C28H14Cl2N4 (space group P-1) was studied in rVV10, where its min. optical phonon freq. at Γ (imag. as negative) equals 51.30 cm⁻¹.

Within LDA, Cs2NaP (space group P63/mmc) (remark: doubtful: it relaxed to a cell whose proportions differ from the given one's by over 8%) is found to have a min. optical phonon freq. at Γ (imag. as negative) of 45.06 cm⁻¹.

Within PET-OMAD-S (machine-learned potential), HfMo3N4 (space group C2/m) is found to have a min. optical phonon freq. at Γ (imag. as negative) of 129.9 cm⁻¹.

Mg2HgS2Te (space group Imm2) was studied in PBEsol, where its min. optical phonon freq. at Γ (imag. as negative) equals 42.90 cm⁻¹.

Within PET-OMAD-S (machine-learned potential), Cd4HgSe2Te3 (space group R3m) is found to have a min. optical phonon freq. at Γ (imag. as negative) of 17.48 cm⁻¹.

Co3Bi (space group I4/mmm) was studied in PBEsol, where its min. optical phonon freq. at Γ (imag. as negative) equals 136.3 cm⁻¹.

Within HSE06, La3Rh2NiSn3 (space group P-62m) is found to have a min. optical phonon freq. at Γ (imag. as negative) of 79.79 cm⁻¹.

Ag6Cu (space group R-3) was studied in GFN1-xTB (tight binding), where its min. optical phonon freq. at Γ (imag. as negative) equals 78.86 cm⁻¹.

Within PBEsol, In2Al2P3Sb (space group Cm) is found to have a min. optical phonon freq. at Γ (imag. as negative) of 34.06 cm⁻¹.

Within MACE-MPA-0 (machine-learned potential), MgCd2HgS4 (space group I-42m) is found to have a min. optical phonon freq. at Γ (imag. as negative) of 42.18 cm⁻¹.

Li2HgSiS3Se (space group Cm) was studied in PBEsol, where its min. optical phonon freq. at Γ (imag. as negative) equals 46.53 cm⁻¹, its average high-frequency dielectric constant equals 6.025 and its direction-averaged n(0) equals 2.455.

Within LDA, Mn2GeCl6 (space group P-31m) is found to have a min. optical phonon freq. at Γ (imag. as negative) of 50.85 cm⁻¹.

Within PBEsol, UH2O4 (space group Cmce) (under biaxial strain of +2% in the (100) plane) is found to have a min. optical phonon freq. at Γ (imag. as negative) of 51.91 cm⁻¹, an average high-frequency dielectric constant of 4.227 and a direction-averaged n(0) of 2.056. In the lab, unstrained UH2O4 (β, Pbca) shows a refractive index of 1.735 (at 589 nm, least principal value).

Within SevenNet-l3i5 (machine-learned potential), Mn2Ni5Co (space group P3m1) is found to have a min. optical phonon freq. at Γ (imag. as negative) of 59.66 cm⁻¹.

InMnAu2 (space group Fm-3m) was studied in r²SCAN, where its min. optical phonon freq. at Γ (imag. as negative) equals 72.22 cm⁻¹.

CoPt2Al5 (space group I4/mmm) was studied in MACE-MPA-0 (machine-learned potential), where its min. optical phonon freq. at Γ (imag. as negative) equals 70.44 cm⁻¹.

Within PET-OMat-S (machine-learned potential), Sc4NiPt2Cu (space group R-3m) is found to have a min. optical phonon freq. at Γ (imag. as negative) of 55.26 cm⁻¹.

Within PBEsol, Pt2Al3 (space group P-3m1) (-1.2% uniaxial strain along [0001]) is found to have a min. optical phonon freq. at Γ (imag. as negative) of 112.4 cm⁻¹.

Within PET-OMat-S (machine-learned potential), PtCo3Ni (space group R3m) is found to have a min. optical phonon freq. at Γ (imag. as negative) of 65.89 cm⁻¹.

Within HSE03+SOC, BeCu3Te4 (space group P-43m) is found to have a min. optical phonon freq. at Γ (imag. as negative) of 61.64 cm⁻¹.

Cu3Co4Ru (space group Cm) was studied in PET-OMat-S (machine-learned potential), where its min. optical phonon freq. at Γ (imag. as negative) equals 80.66 cm⁻¹.

IrSnTe4 (space group P2/m) was studied in rVV10, where its min. optical phonon freq. at Γ (imag. as negative) equals 65.59 cm⁻¹.

Within MACE-MPA-0 (machine-learned potential), Ga2B6N5P3 (space group P3m1) is found to have a min. optical phonon freq. at Γ (imag. as negative) of 62.36 cm⁻¹.

Within GFN1-xTB (tight binding), Pt8Cu (space group I4/mmm) is found to have a min. optical phonon freq. at Γ (imag. as negative) of 68.24 cm⁻¹.